| crystal | space group | case | theory | remark | result |
|---|---|---|---|---|---|
| cubic Cr3Si | Pm-3n, #223 | Pt incorporated on the Si sublattice (PtSi), 1 in every 8 substituted | r2SCAN+rVV10 | - | density of states within about 0.4 eV of the Fermi level 0.683 states/eV per atom |
| monoclinic CuBSSe | Cc, #9 | - | GGA-PBEsol | - | transverse speed of sound in a polycrystal 3.417 km/s; elastic Debye temperature 458.6 K |
| hexagonal Sc4As3Te | P63/mmc, #194 | Ni incorporated on the As sublattice (NiAs) (site 1 of 2), 1 in every 18 substituted | HSE | - | density of states within about 0.4 eV of the Fermi level 0.300 states/eV per atom |
| cubic ordered PuSe0.75S0.25 | Pm-3m, #221 | - | MACE-MPA-0 (machine-learned potential) | - | transverse speed of sound in a polycrystal 1.976 km/s; elastic Debye temperature 224.6 K |
| ScPt2In | - | (110) film, about 7 Å thick | GGA-PBEsol | - | density of states within about 0.2 eV of the Fermi level 0.355 states/eV per atom |
| Ti8Zn | I4/mmm | (001) surface, 5.9 Å film | r²SCAN | - | surface energy 1.86 J/m² |
| tetragonal Ag2MnGeTe4 | I-42m, #121 | neutral Te on the Mn site (TeMn), cell size N_atoms = 32 | SOGGA | - | density of states within about 0.4 eV of the Fermi level 0.329 states/eV per atom; spin polarisation near the Fermi level 4.18 %; net spin moment of the cell 12.86 μB; largest spin moment on one atom 3.913 μB |
| L21 Co2MnGa | - | Hf incorporated on the Mn sublattice (HfMn), 12.5% Hf substitution | GGA-PBEsol | - | density of states within about 0.4 eV of the Fermi level 0.637 states/eV per atom; spin polarisation near the Fermi level 59.93 %; net spin moment of the cell 29.45 μB; largest spin moment on one atom 2.745 μB |
| orthorhombic B8N3P4As | Pmm2, #25 | Al incorporated on the B sublattice (AlB) (site 1 of 6), 1 in every 32 substituted | AM05 | - | calculated gap between filled and empty levels 0.000 eV |
| Al2Ge2O7 | P21/m | neutral Ge vacancy (site 1 of 2), 44-atom cell | MS-B86bl | - | net spin moment of the cell 2 μB; largest spin moment on one atom 0.687 μB |
| monoclinic ZrTi5C6 (0 1 0) | C2/m, #12 | 4.6 Å slab | HSE | doubtful: it includes the strain energy of another functional's geometry | surface energy 4.16 J/m² |
| ordered Hf0.6Zr0.2Ti0.2Se2 | - | Sb incorporated on the Se sublattice (SbSe) (site 2 of 10) in a sheet, 1 in every 20 substituted | vdW-DF-cx | - | calculated gap between filled and empty levels 0.000 eV |